Calculated properties

formula & case & functional & remark & result \\
\hline
amorphous InGaZnO4 & O atom (bonded to 1 In, 1 Ga and 1 Zn; 2.78 Å from the defect) at interstitial H (charge +1; as a hydroxyl; nearest metals Zn at 2.5 Å, Zn at 2.5 Å, In at 2.6 Å, Zn at 2.7 Å and Ga at 3.1 Å) & r²SCAN & not checked against measurements; a learned potential made the glass; includes a lasting rearrangement of the glass; without the cell's charged background, about 0.2 eV higher per unit of positive charge; with the core hole its sign may differ & initial-state O 1s binding-energy shift (relative to its element's mean in the defect-free film) -0.02 eV; initial-state O 1s binding-energy shift (relative to the same atom without the defect) -0.01 eV \\
α-quartz SiO2(0001) with 9.7 geminal silanols per nm² & surface O atom (bonded to H, and to O of the adsorbate; accepting an H bond from O, donating an H bond to O; 0.1 Å above the adsorbate-free surface's top heavy atom) beside reacted atomic O (turned into HO2 (with OH from the slab, on Si)), coverage 0.70 per nm² & PBEsol ΔSCF on r²SCAN+rVV10 geometries & its lab check passed, but had no case like this; other products may be lower; less sure, as electrons probably drifted into a level that the hole pulls down & core-level O 1s binding energy (from the vacuum level of the adsorbate-free surface, calibrated to one measured line) 539.46 eV; core-level O 1s binding-energy shift (relative to the substrate's own line) 1.48 eV \\